Simulation summary

melt-quenched amorphous InGaZnO4 (quench rate 3 K/ps), O atom (bonded to 1 In and 2 Ga at 1.83 to 2.16 Å) (the higher in coupling of 2 such), defect-free, quenched sample 1
functional: DFT-r2SCAN
remark: such values missed their lab check; a learned potential made the glass
¹⁷O quadrupolar coupling constant C_Q: 4.34 MHz
asymmetry parameter η of the electric field gradient tensor: 0.12